Simulation summary

Formula	Symmetry	Theory	Result
2H-copper scandium oxide	No. 194	r2SCAN	CB to CB+1 separation ΔE at the CBM k-point 0.69 eV; minimum VB1–VB2 splitting over states near the VBM 0.00 eV; hole effective mass in the lightest direction 2.38 mₑ; maximum eigenvalue of the hole effective-mass tensor 11.01 mₑ; abs(Ev↑ − Ev↓) 0.00 eV; VB1–VB2 splitting at the VBM 0.00 eV
beta-aluminum titanate	-	r2SCAN+rVV10	CB to CB+1 separation ΔE at the CBM k-point 0.21 eV; minimum VB1–VB2 splitting over states near the VBM 0.27 eV; hole effective mass in the lightest direction 0.71 mₑ; maximum eigenvalue of the hole effective-mass tensor 2.97 mₑ; abs(Ev↑ − Ev↓) 0.00 eV; VB1–VB2 splitting at the VBM 0.34 eV
Ba2SbH	No. 129	r2SCAN+rVV10	CB to CB+1 separation ΔE at the CBM k-point 0.08 eV; minimum VB1–VB2 splitting over states near the VBM 0.00 eV; hole effective mass in the lightest direction 0.31 mₑ; maximum eigenvalue of the hole effective-mass tensor 1.63 mₑ; abs(Ev↑ − Ev↓) 0.00 eV; VB1–VB2 splitting at the VBM 0.00 eV
GdBiS3	No. 161	r2SCAN+rVV10	CB to CB+1 separation ΔE at the CBM k-point 0.18 eV; minimum VB1–VB2 splitting over states near the VBM 0.23 eV; hole effective mass in the lightest direction 0.50 mₑ; maximum eigenvalue of the hole effective-mass tensor 0.59 mₑ; abs(Ev↑ − Ev↓) 0.00 eV; VB1–VB2 splitting at the VBM 0.41 eV
Mg2Si5N8	No. 9	r2SCAN	CB to CB+1 separation ΔE at the CBM k-point 1.12 eV; minimum VB1–VB2 splitting over states near the VBM 0.00 eV; hole effective mass in the lightest direction 1.71 mₑ; maximum eigenvalue of the hole effective-mass tensor 11.5 mₑ; abs(Ev↑ − Ev↓) 0.00 eV; VB1–VB2 splitting at the VBM 0.06 eV
ScAlCO	No. 166	r2SCAN+rVV10	CB to CB+1 separation ΔE at the CBM k-point 0.66 eV; minimum VB1–VB2 splitting over states near the VBM 0.00 eV; hole effective mass in the lightest direction 0.38 mₑ; maximum eigenvalue of the hole effective-mass tensor 37.49 mₑ; abs(Ev↑ − Ev↓) 0.00 eV; VB1–VB2 splitting at the VBM 0.00 eV
Ga2GeO5	No. 58	r2SCAN	CB to CB+1 separation ΔE at the CBM k-point 2.97 eV; minimum VB1–VB2 splitting over states near the VBM 0.00 eV; hole effective mass in the lightest direction 3.01 mₑ; maximum eigenvalue of the hole effective-mass tensor 17.41 mₑ; abs(Ev↑ − Ev↓) 0.00 eV; VB1–VB2 splitting at the VBM 0.16 eV
TlSmS2	No. 166	r2SCAN	CB to CB+1 separation ΔE at the CBM k-point 0.16 eV; minimum VB1–VB2 splitting over states near the VBM 0.99 eV; hole effective mass in the lightest direction 0.22 mₑ; maximum eigenvalue of the hole effective-mass tensor 0.57 mₑ; abs(Ev↑ − Ev↓) 0.00 eV; VB1–VB2 splitting at the VBM 1.08 eV
Ca2Ge3O8	No. 12	r2SCAN	CB to CB+1 separation ΔE at the CBM k-point 3.04 eV; minimum VB1–VB2 splitting over states near the VBM 0.15 eV; hole effective mass in the lightest direction 2.19 mₑ; maximum eigenvalue of the hole effective-mass tensor 13.71 mₑ; abs(Ev↑ − Ev↓) 0.00 eV; VB1–VB2 splitting at the VBM 0.37 eV
thortveitite (Sc2Si2O7)	C2/m	r2SCAN+rVV10	CB to CB+1 separation ΔE at the CBM k-point 0.77 eV; minimum VB1–VB2 splitting over states near the VBM 0.04 eV; hole effective mass in the lightest direction 1.85 mₑ; maximum eigenvalue of the hole effective-mass tensor 7.58 mₑ; abs(Ev↑ − Ev↓) 0.00 eV; VB1–VB2 splitting at the VBM 0.50 eV
CaPbAl4O8	No. 44	r2SCAN+rVV10	CB to CB+1 separation ΔE at the CBM k-point 1.57 eV; minimum VB1–VB2 splitting over states near the VBM 0.03 eV; hole effective mass in the lightest direction 3.60 mₑ; maximum eigenvalue of the hole effective-mass tensor 5.12 mₑ; abs(Ev↑ − Ev↓) 0.00 eV; VB1–VB2 splitting at the VBM 0.16 eV
calcite-type gallium borate	-	r2SCAN+rVV10	CB to CB+1 separation ΔE at the CBM k-point 2.14 eV; minimum VB1–VB2 splitting over states near the VBM 0.00 eV; hole effective mass in the lightest direction 2.11 mₑ; maximum eigenvalue of the hole effective-mass tensor 3.20 mₑ; abs(Ev↑ − Ev↓) 0.00 eV; VB1–VB2 splitting at the VBM 0.00 eV
BaSbO2Cl	Cmcm	r2SCAN+rVV10	CB to CB+1 separation ΔE at the CBM k-point 1.19 eV; minimum VB1–VB2 splitting over states near the VBM 1.16 eV; hole effective mass in the lightest direction 1.83 mₑ; maximum eigenvalue of the hole effective-mass tensor 19.44 mₑ; abs(Ev↑ − Ev↓) 0.00 eV; VB1–VB2 splitting at the VBM 1.23 eV
perovskite SrHfS3	Pnma	r2SCAN	CB to CB+1 separation ΔE at the CBM k-point 0.01 eV; minimum VB1–VB2 splitting over states near the VBM 0.00 eV; hole effective mass in the lightest direction 0.50 mₑ; maximum eigenvalue of the hole effective-mass tensor 0.88 mₑ; abs(Ev↑ − Ev↓) 0.00 eV; VB1–VB2 splitting at the VBM 0.04 eV
KTbS2	No. 166	r2SCAN	CB to CB+1 separation ΔE at the CBM k-point 3.08 eV; minimum VB1–VB2 splitting over states near the VBM 0.00 eV; hole effective mass in the lightest direction 0.62 mₑ; maximum eigenvalue of the hole effective-mass tensor 3.60 mₑ; abs(Ev↑ − Ev↓) 0.00 eV; VB1–VB2 splitting at the VBM 0.00 eV
Ga3SiCN3	No. 31	r2SCAN+rVV10	CB to CB+1 separation ΔE at the CBM k-point 1.72 eV; minimum VB1–VB2 splitting over states near the VBM 0.01 eV; hole effective mass in the lightest direction 0.64 mₑ; maximum eigenvalue of the hole effective-mass tensor 17.97 mₑ; abs(Ev↑ − Ev↓) 0.00 eV; VB1–VB2 splitting at the VBM 0.03 eV
LiI (lithium iodide)	No. 186	r2SCAN+rVV10	CB to CB+1 separation ΔE at the CBM k-point 1.17 eV; minimum VB1–VB2 splitting over states near the VBM 0.00 eV; hole effective mass in the lightest direction 1.46 mₑ; maximum eigenvalue of the hole effective-mass tensor 2.31 mₑ; abs(Ev↑ − Ev↓) 0.00 eV; VB1–VB2 splitting at the VBM 0.02 eV
CaIrO3-type Al2O3	Cmcm	r2SCAN+rVV10	CB to CB+1 separation ΔE at the CBM k-point 2.15 eV; minimum VB1–VB2 splitting over states near the VBM 0.66 eV; hole effective mass in the lightest direction 0.48 mₑ; maximum eigenvalue of the hole effective-mass tensor 5.83 mₑ; abs(Ev↑ − Ev↓) 0.00 eV; VB1–VB2 splitting at the VBM 0.82 eV
Ca3TeO6 (calcium orthotellurate)	No. 148	r2SCAN+rVV10	CB to CB+1 separation ΔE at the CBM k-point 0.95 eV; minimum VB1–VB2 splitting over states near the VBM 0.02 eV; hole effective mass in the lightest direction 3.59 mₑ; maximum eigenvalue of the hole effective-mass tensor 4.99 mₑ; abs(Ev↑ − Ev↓) 0.00 eV; VB1–VB2 splitting at the VBM 0.16 eV
TlTaWO6	No. 46	r2SCAN+rVV10	CB to CB+1 separation ΔE at the CBM k-point 0.23 eV; minimum VB1–VB2 splitting over states near the VBM 0.00 eV; hole effective mass in the lightest direction 3.77 mₑ; maximum eigenvalue of the hole effective-mass tensor 11.24 mₑ; abs(Ev↑ − Ev↓) 0.00 eV; VB1–VB2 splitting at the VBM 0.12 eV
SrTm2S4	No. 62	r2SCAN	CB to CB+1 separation ΔE at the CBM k-point 0.68 eV; minimum VB1–VB2 splitting over states near the VBM 0.06 eV; hole effective mass in the lightest direction 0.48 mₑ; maximum eigenvalue of the hole effective-mass tensor 2.50 mₑ; abs(Ev↑ − Ev↓) 0.00 eV; VB1–VB2 splitting at the VBM 0.21 eV
cation-ordered wurtzite Zn3WN4	-	r2SCAN+rVV10	CB to CB+1 separation ΔE at the CBM k-point 0.30 eV; minimum VB1–VB2 splitting over states near the VBM 0.43 eV; hole effective mass in the lightest direction 1.27 mₑ; maximum eigenvalue of the hole effective-mass tensor 1.74 mₑ; abs(Ev↑ − Ev↓) 0.00 eV; VB1–VB2 splitting at the VBM 0.52 eV
Ba3Sn2O7	I4/mmm	r2SCAN+rVV10	CB to CB+1 separation ΔE at the CBM k-point 1.75 eV; minimum VB1–VB2 splitting over states near the VBM 0.00 eV; hole effective mass in the lightest direction 2.26 mₑ; maximum eigenvalue of the hole effective-mass tensor 4.18 mₑ; abs(Ev↑ − Ev↓) 0.00 eV; VB1–VB2 splitting at the VBM 0.38 eV
CsTlO2	No. 194	r2SCAN	CB to CB+1 separation ΔE at the CBM k-point 0.91 eV; minimum VB1–VB2 splitting over states near the VBM 0.00 eV; hole effective mass in the lightest direction 1.89 mₑ; maximum eigenvalue of the hole effective-mass tensor 2.23 mₑ; abs(Ev↑ − Ev↓) 0.00 eV; VB1–VB2 splitting at the VBM 0.19 eV
Ba2SiS4	Pnma	r2SCAN	CB to CB+1 separation ΔE at the CBM k-point 0.05 eV; minimum VB1–VB2 splitting over states near the VBM 0.00 eV; hole effective mass in the lightest direction 1.25 mₑ; maximum eigenvalue of the hole effective-mass tensor 1.88 mₑ; abs(Ev↑ − Ev↓) 0.00 eV; VB1–VB2 splitting at the VBM 0.08 eV
CsHg(NO3)Br2	No. 194	r2SCAN+rVV10	CB to CB+1 separation ΔE at the CBM k-point 0.24 eV; minimum VB1–VB2 splitting over states near the VBM 0.00 eV; hole effective mass in the lightest direction 49.86 mₑ; abs(Ev↑ − Ev↓) 0.00 eV; VB1–VB2 splitting at the VBM 0.00 eV
orthorhombic bismuth metasilicate	No. 36	r2SCAN+rVV10	CB to CB+1 separation ΔE at the CBM k-point 1.05 eV; minimum VB1–VB2 splitting over states near the VBM 0.45 eV; hole effective mass in the lightest direction 0.69 mₑ; maximum eigenvalue of the hole effective-mass tensor 6.13 mₑ; abs(Ev↑ − Ev↓) 0.00 eV; VB1–VB2 splitting at the VBM 0.55 eV
Bi6WO12	No. 148	r2SCAN+rVV10	CB to CB+1 separation ΔE at the CBM k-point 0.38 eV; minimum VB1–VB2 splitting over states near the VBM 0.00 eV; hole effective mass in the lightest direction 0.85 mₑ; maximum eigenvalue of the hole effective-mass tensor 3.63 mₑ; abs(Ev↑ − Ev↓) 0.00 eV; VB1–VB2 splitting at the VBM 0.00 eV
Ba3MoO6	No. 148	r2SCAN+rVV10	CB to CB+1 separation ΔE at the CBM k-point 0.25 eV; minimum VB1–VB2 splitting over states near the VBM 0.00 eV; hole effective mass in the lightest direction 7.03 mₑ; maximum eigenvalue of the hole effective-mass tensor 9.97 mₑ; abs(Ev↑ − Ev↓) 0.00 eV; VB1–VB2 splitting at the VBM 0.11 eV
MgGa2SiN4	No. 31	r2SCAN	CB to CB+1 separation ΔE at the CBM k-point 2.14 eV; minimum VB1–VB2 splitting over states near the VBM 0.02 eV; hole effective mass in the lightest direction 0.97 mₑ; maximum eigenvalue of the hole effective-mass tensor 2.06 mₑ; abs(Ev↑ − Ev↓) 0.00 eV; VB1–VB2 splitting at the VBM 0.24 eV
Mg3TeO6 (magnesium orthotellurate)	No. 148	r2SCAN+rVV10	CB to CB+1 separation ΔE at the CBM k-point 1.66 eV; minimum VB1–VB2 splitting over states near the VBM 0.12 eV; hole effective mass in the lightest direction 6.35 mₑ; maximum eigenvalue of the hole effective-mass tensor 6.52 mₑ; abs(Ev↑ − Ev↓) 0.00 eV; VB1–VB2 splitting at the VBM 0.18 eV
chalcopyrite copper aluminum ditelluride	-	r2SCAN+rVV10	CB to CB+1 separation ΔE at the CBM k-point 0.20 eV; minimum VB1–VB2 splitting over states near the VBM 0.00 eV; hole effective mass in the lightest direction 0.53 mₑ; maximum eigenvalue of the hole effective-mass tensor 0.58 mₑ; abs(Ev↑ − Ev↓) 0.00 eV; VB1–VB2 splitting at the VBM 0.07 eV